{"formula": "SrSc2O4 (strontium scandate)", "sg": "Cmcm, no. 63", "xc": "r²SCAN", "incompressibility [GPa]": 155}
{"formula": "Ra2SiO4", "sg": "C2/c, no. 15", "xc": "r²SCAN", "incompressibility [GPa]": 69}
{"formula": "FeB3", "sg": "C2/m, no. 12", "xc": "r²SCAN", "incompressibility [GPa]": 211}
{"formula": "GdTa3O9", "sg": "P21/m, no. 11", "xc": "r²SCAN", "incompressibility [GPa]": 148}
{"formula": "CdMoS2", "sg": "P-6m2, no. 187", "xc": "r²SCAN", "incompressibility [GPa]": 49}
{"formula": "Sr2SnI3", "sg": "P-3m1, no. 164", "xc": "r2SCAN+rVV10", "incompressibility [GPa]": 16}
{"formula": "NaRu3O8", "sg": "P-3m1, no. 164", "xc": "r²SCAN", "incompressibility [GPa]": 47}
{"formula": "CrTi3Se6S2", "sg": "C2/m, no. 12", "xc": "r2SCAN+rVV10", "incompressibility [GPa]": 39}
{"formula": "Ti3O5", "sg": "Cmc21", "xc": "r2SCAN+U", "incompressibility [GPa]": 182}
{"formula": "CoPd14Tl5BH4", "sg": "P4/m, no. 83", "xc": "r²SCAN", "incompressibility [GPa]": 145}
{"formula": "VCr3MnSn", "sg": "P3m1", "xc": "r²SCAN", "incompressibility [GPa]": 95}
{"formula": "Y3Fe4Rh2Ge2Si4", "sg": "I4/mmm, no. 139", "xc": "r²SCAN", "incompressibility [GPa]": 131}
{"formula": "Ag3(HSeO4)(SeO4)", "sg": "P1", "xc": "r²SCAN", "incompressibility [GPa]": 36}
{"formula": "BeSi2O5", "sg": "Ccc2", "xc": "r2SCAN+rVV10", "incompressibility [GPa]": 81}
{"formula": "ScTiVN3", "sg": "Imm2, no. 44", "xc": "r²SCAN", "incompressibility [GPa]": 249}
{"formula": "Ni2FeGe", "sg": "Fm-3m, no. 225", "xc": "r²SCAN", "incompressibility [GPa]": 192}